First-principles data

## gas-phase ligand exchange Ta((CH3)3CN)(N(CH3)2)3 + SiH2Cl2 → TaH((CH3)3CN)(N(CH3)2)2 + SiHCl2N(CH3)2
ωB97X-D3(BJ) results
interatomic distance R(Ta-H) of the newly created bond in the first product: 1.82 angstrom
BO_Mayer(Ta–H) of the new bond in product 1: 0.98
Ta Hirshfeld charge (first product): 0.59 e
Si-N bond length in the second product (bond formed by the reaction): 1.69 angstrom
Mayer bond order of the second product's new silicon–nitrogen bond: 1.24
Hirshfeld charge on Si in the second product: 0.37 e

## reactant complex of the gas-phase protolysis TaH2Cp2Cl + HCl → TaHCp2Cl2 + H2, S = 0
ωB97X-D3(BJ) results
distance between the Ta and H atoms whose bond is broken in the reaction: 1.75 angstrom
Ta–H Mayer BO (bond cleaved in the reaction): 0.92
distance between the H and Cl atoms whose bond is broken in the reaction: 1.31 angstrom
H–Cl Mayer BO (bond cleaved in the reaction): 0.90
tantalum–chlorine distance for the bond that the reaction forms: 4.50 angstrom
Mayer bond order of the new Ta–Cl bond made by the reaction: 0.00